LC-ωPBE gives rhombohedral ordered AlP0.5Sb0.5 (R3m, rhombohedral) (-1.2% (0001) biaxial strain) a calculated electronic band gap of 5.26 eV.